Computed values

At the r2SCAN level, hexagonal La<sub>3</sub>Pd<sub>2</sub>CuAl<sub>3</sub> (P-62m) shows a ΔH<sub>f</sub> of -0.70 eV/atom.

At the r2SCAN+D3(BJ)-ATM level, rhombohedral tristrontium dibismuthide (R-3) (remark: doubtful: it includes the strain energy of another functional's geometry) shows a ΔH<sub>f</sub> of -1.13 eV/atom.

At the rVV10 level, a 2D form of rhombohedral ordered Zr<sub>0.75</sub>Ti<sub>0.25</sub>Te<sub>2</sub> (R-3m) (1-layer) shows a ΔH<sub>f</sub> of -0.66 eV/atom.

At the PET-OMat-S (machine-learned potential) level, cubic ZrMnCu<sub>4</sub> (F-43m) shows a ΔH<sub>f</sub> of -0.04 eV/atom.